Calculated properties

1. CdMnBr$_{2}$Cl$_{2}$, two-dimensional crystal: PBE+U (remark: doubtful: it includes the strain energy of another functional's geometry) ΔE$_{mix}$ vs. isostructural 2D CdMnCl$_{4}$ and 2D CdMnBr$_{4}$ -2.172 meV per atom